Simulation summary

ZrTiN2 (P-6m2), (11-20) surface, 9.2 Å film by r2SCAN meta-GGA → DOS within ~0.2 eV of E_F 0.449 states/eV per atom
Ni3In2Sb2 (C2/m), (001) surface, 9.9 Å film by DFT-LDA → DOS within ~0.2 eV of E_F 0.456 states/eV per atom
niggliite (PtSn), (101̄0) face, t_film = 7.1 Å by GGA-PBEsol → DOS within ~0.2 eV of E_F 0.514 states/eV per atom
In, (001) film, about 7 Å thick, with Fe for the outermost In by GGA-PBE (remark: doubtful) → DOS within ~0.2 eV of E_F 0.839 states/eV per atom
1T-VTe2 (P-3m1), sheet, 3 layers by DFT-LDA → DOS within ~0.2 eV of E_F 0.847 states/eV per atom, spin polarization near E_F -0.96 %, largest local spin magnetic moment μ_spin 0.183 Bohr magnetons
Ca3Cu2O4Cl2 (I4/mmm), (101) surface, 7.6 Å film by DFT-LDA → DOS within ~0.2 eV of E_F 0.434 states/eV per atom
rhombohedral Bi, (0001) face, t_film = 7.8 Å by revPBE → DOS within ~0.2 eV of E_F 0.108 states/eV per atom
hcp Pb (P6₃/mmc, no. 194) by GGA-PBE → DOS within ~0.2 eV of E_F 0.594 states/eV per atom, average v_F 9.980 10⁵ m/s
MoC, (101̄0)-oriented film, with a thickness of about 10 Å by GGA-PBE → DOS within ~0.2 eV of E_F 0.412 states/eV per atom
Ta₂NbN₃ (P6̄2m, no. 189), (101̄0) face, t_film = 13.5 Å by GGA-PBE → DOS within ~0.2 eV of E_F 0.389 states/eV per atom
PtZnGa2Al2 (R3m) by GGA-PBEsol → DOS within ~0.2 eV of E_F 0.325 states/eV per atom
TaNb5N6 (P-62m), (10-10) surface, 8.9 Å film by r2SCAN meta-GGA → DOS within ~0.2 eV of E_F 0.536 states/eV per atom